TiPd2 (I4/mmm, #139), +3% uniaxial strain along [100], other dimensions held by PET-OMAD-S (machine-learned potential) (remark: without LO-TO splitting) => highest optical phonon frequency at Γ 202 cm⁻¹
SnSi5 (Cmc2_1, #36), on the lattice of GeSi5 by HSEsol => calculated VBM–CBM gap 0.6 eV
magnesium metaphosphate (C2/m, #12) by optB88-vdW => orientationally averaged effective hole mass (harmonic average) 2.102 mₑ
Sc2NbVO7 (Cm) by PBEsol+SOC => maximum spin magnetic moment on a single atom 1.592 μB, magnitude of the largest atomic orbital magnetic moment 0.044 μB
ZrFeRhGa (F-43m, #216), +0.75% biaxial strain in the (001) plane by DFT-HSE06 (remark: doubtful) => calculated VBM–CBM gap 0.8 eV
Co2PdPt5 (I4/mmm, #139), +2.4% uniaxial strain along [001], other dimensions held by DFT-PBEsol => density of states within about 0.2 eV of the Fermi energy 1.426 states/eV per atom, degree of spin polarisation around EF -48.31 %, maximum spin magnetic moment on a single atom 1.985 μB, applied uniaxial stress (σ > 0 for tension) 7.910 GPa
ordered Zr0.5Ti0.5PtSi (P-4m2, #115), -1.5% biaxial strain in the (001) plane by DFT-r2SCAN => cell length a 4.172 Å, c lattice constant 6.099 Å, D_calc 9.156 g/cm3, mean nearest-neighbour (NN) spacing 2.570 Å, minimum first-shell coordination distance d_min of Pt 2.539 Å, first-shell Pt bond distance (max.) 2.630 Å
NaCl-type hafnium monocarbide, +3% biaxial strain in the (111) plane by HISS+SOC => wavenumber of the lowest-lying optical phonon at the Brillouin zone centre (negative if imaginary) 341.7 cm⁻¹
NiAs-type aluminum arsenide, -1.2% biaxial strain in the (0001) plane by DFT-r2SCAN => relative change in the (0001) interplanar spacing 1.062 %
ZrAu (P4/nmm, #129) by DFT-PBEsol => phonon contribution to the basal-plane electrical resistivity at 300 K 12.65 uOhm cm, phonon contribution to the c-axis resistivity at 300 K 16.99 uOhm cm, electron-phonon coupling strength λ 0.249, conduction-electron mean free path at 300 K 9.788 nm
Sr6Ag3AlSn2 (C2, #5) by DFT-r2SCAN => D_calc 4.636 g/cm3, mean nearest-neighbour (NN) spacing 3.089 Å, cell length a 10.79 Å, b lattice parameter 12.32 Å, c lattice constant 6.581 Å, β (conventional cell) 114.3 °
Sc2In2YN5 (R3m) by DFT-PBEsol => orientationally averaged effective hole mass (harmonic average) 0.409 mₑ, GH 107.1 GPa, Young's modulus (Voigt–Reuss–Hill average) 270.2 GPa, second-order elastic constant C11 364.6 GPa, second-order elastic constant C12 112.8 GPa
BeSnPAs (Cc, #9) by DFT-HSE06 => calculated VBM–CBM gap 1.4 eV
TiSnSe2Te2 (C2/m, #12), on the lattice of HfSnSe2Te2 by MS0 => density of states within about 0.2 eV of the Fermi energy 0.455 states/eV per atom
HfGe2N4 (I-42d, #122) by DFT-HSE06 (remark: doubtful: it includes the strain energy of another functional's geometry) => ΔH_mix relative to Hf3N4 (I-43d) and Ge3N4 (I-43d) 90.15 meV per atom
ZrCr2Mn (F-43m) by DFT-HSE06 => density of states within about 0.2 eV of the Fermi energy 0.745 states/eV per atom, average vF 3.943 10⁵ m/s